Computed values

1. half-Heusler ScNiBi: LDA volume 19.0 A^3/atom